compound; method; work of separation [J/m²]; shortest distance across [Å]; interface dipole [eV]
MgAl2O4 (110) [Fd-3m]/BaSrTi2O6 (100) [I4mm] [perovskite (110)] interface; r2SCAN+rVV10; 2.76; 1.81; 0.541